## AlH3(NEtMe2) adsorbed on bare Cu(111), molecular adsorption, coverage 1.14 nm⁻²
vdW-DF2 results
remark: at best metastable, as a reacted form is lower in r2SCAN+rVV10
shortest interfacial H-Cu bond, adsorbate H to substrate Cu: 1.73 angstrom